DFT results

MnCo₃Ni in R3m, rhombohedral, P = 4 GPa; AM05; net moment: 0.75 μB per atom
B₄AsPN₂ in P-42m, tetragonal; PET-OMAD-S (machine-learned potential); shear modulus (Hill average): 161.3 GPa; Young's modulus (Hill average): 385.5 GPa; elastic constant C11: 369.3 GPa; elastic constant C12: 110.6 GPa; elastic constant C13: 131.4 GPa; elastic constant C33: 418.6 GPa
RbAu₃S₂ in C2/m, monoclinic, -1.5% uniaxial strain parallel to [010]; PBE; volume: 29.4 Å³ per atom
In3GaO6 in R3, -0.8% biaxial strain in the (10-10) plane; PBEsol (remark: doubtful); hole mass (harmonic mean over directions): 1.666 m_e